Computed values

| Crystal | Case | Theory | Remark | Mean defect-induced initial-state ΔEB(Si 2p) over 2 atoms 3.1 Å from the defect's centre (3rd highest of 3 groups there) [eV] | Initial-state defect-induced Si 2p BE shift (mean of 2 atoms, 3.1 Å from the defect's centre, 2nd highest of 3 sorts there) [eV] | Defect-induced initial-state Si 2p binding-energy shift for one atom 3.1 Å from the defect center (highest value among 3 site types at that distance) [eV] | Defect-induced initial-state Si 2p binding-energy shift averaged over 2 atoms 3.2 Å from the defect center [eV] | Defect-induced initial-state C 1s core-level shift for one atom 3.5 Å from the defect center [eV] |
|---|---|---|---|---|---|---|---|---|
| 4H-SiC with SiO2 films on its polar faces | Si vacancy (charge +2; 5.8 Å into the 4H-SiC from the interface at the Si face (0001) of 4H-SiC; nearest its centre are C at 0.5 Å, C at 1.6 Å and C at 1.6 Å) in a stack | PBEsol on HSE06 geometries | atoms' shifts narrowly missed their lab check; one small model of the interface; atoms move off their sites | 0.82 | 0.90 | 1.19 | 1.17 | 0.98 |